Simulation summary

UCo4Sn (#216), uniaxial [111] strain of +1% by PBEsol+SOC => cell volume per atom 13.5 A^3/atom
ordered Hg0.5Mg0.5Se (#160) by DFT (PBEsol) (remark: without LO-TO splitting) => highest-frequency Γ mode without LO–TO splitting 270 1/cm
Sc3InGaN5 (#44), (001)-plane biaxial strain: -4.5%, cell clamped out of plane by r2SCAN meta-GGA => directional harmonic mean hole mass ⟨1/m_h*⟩⁻¹ 0.476 m_e, E_strain 83.59 meV atom⁻¹, average of the two in-plane principal stresses (tension taken as positive) -28.54 GPa
Sc8AsP3Se4 (#166) by MS0 (remark: doubtful: it includes the strain energy of another functional's geometry) => enthalpy of formation -1.70 eV per atom